Formula; Space group; Theory; Result
Sr3STe2; P-3m1, trigonal; r2SCAN meta-GGA; "elastic constant C13 26.76 GPa; elastic constant C33 65.09 GPa; elastic constant C44 32.80 GPa; Voigt-Reuss-Hill Poisson ratio ν_VRH 0.235; isotropic aggregate V_P 4.053 km/s; transverse wave speed c_T in a polycrystalline solid 2.384 km/s"
PbGe2Si3N8; R-3m; DFT (PBEsol); "elastic constant C13 88.69 GPa; elastic constant C33 463.3 GPa; elastic constant C44 150.3 GPa; Voigt-Reuss-Hill Poisson ratio ν_VRH 0.208; isotropic aggregate V_P 8.214 km/s; transverse wave speed c_T in a polycrystalline solid 4.988 km/s"
CdScSe2; P4/mmm; DFT (PBEsol); "elastic constant C13 41.42 GPa; elastic constant C33 136.4 GPa; elastic constant C44 9.99 GPa; ħω_p (directional average) 4.594 eV; ab-plane unscreened plasma frequency 4.903 eV; c-axis unscreened plasma energy 3.905 eV"
SrAuSb; P-6m2, hexagonal; HSE06 hybrid DFT; "elastic constant C13 17.83 GPa; elastic constant C33 73.30 GPa; elastic constant C44 17.94 GPa; Voigt-Reuss-Hill Poisson ratio ν_VRH 0.281; isotropic aggregate V_P 3.361 km/s; transverse wave speed c_T in a polycrystalline solid 1.856 km/s"